Computed values

Q: What does PBEsol+D3 give for dilithium telluride (P4/nmm, no. 129)?
A: The formation energy is -1.0 eV per atom.
Experimentally, Li2Te (Fm-3m) has a formation enthalpy of -355.64 kJ/mol (298.15 K).

Q: What does r2SCAN+D3(BJ) give for Al4SeS3Cl4 (P1)?
A: The formation energy is -1.5 eV per atom.

Q: What does PET-MAD-S 1.6 (machine-learned potential) give for CsCd4Bi3 (P4/mmm, no. 123)?
A: The formation energy is -0.2 eV per atom.

Q: What does GGA-PBEsol give for TaTi4VC3 (P3m1)?
A: The formation energy is -0.6 eV per atom.